Simulation summary

r²SCAN run on Zr5CuGe3 (P63/mcm, #193) finished: Ge NQCC (absolute value) = 23.7 MHz, highest nuclear quadrupole resonance frequency of germanium = 3.78 MHz
r²SCAN run on CaNiTa2N4 (Cmcm, #63) finished: Ni NQCC (absolute value) = 8.42 MHz, highest nuclear quadrupole resonance frequency of nickel = 4.65 MHz, principal EFG component Vzz at the Ta site = 6.29 ×10²¹ V/m², ηQ(Ta) = 0.98, Ta NQCC (absolute value) = 482 MHz, highest nuclear quadrupole resonance frequency of tantalum = 92.6 MHz